gaseous Ru(HCOO)F4; ωB97M-V//ωB97X-D3(BJ); ground-state spin multiplicity 4
gaseous CrCp(CO)(NO), name: carbonyl(cyclopentadienyl)(nitrosyl)chromium; ωB97M-V//ωB97X-D3(BJ) (remark: spin-contaminated); ground-state spin multiplicity 3
gaseous Re(CH3)Cl4; ωB97M-V//ωB97X-D3(BJ); ground-state spin multiplicity 3